Computed values

CH3N(CH3)CHCHN(CH3)CH3/Co(0001) adsorption system
functional: rev-vdW-DF2
shortest interfacial N–Co bond, adsorbate N to surface Co: 2.10 Å
shortest interfacial C–Co bond, adsorbate C to surface Co: 2.02 Å
shortest interfacial H–Co bond, adsorbate H to surface Co: 1.83 Å
longest intra-adsorbate C-N bond length: 1.48 Å
C-C bond length of the adsorbed species: 1.44 Å

NO adsorbed on the Co/Si-terminated CoSi2(110) surface
functional: rev-vdW-DF2
shortest interfacial N–Co bond, adsorbate N to surface Co: 1.66 Å
length of the N–O bond in the adsorbed state: 1.16 Å